| formula | space group | functional | low-frequency dielectric constant |
|---|---|---|---|
| Lu$_2$ScF$_9$ | No. 148 | PBEsol | 15.5 |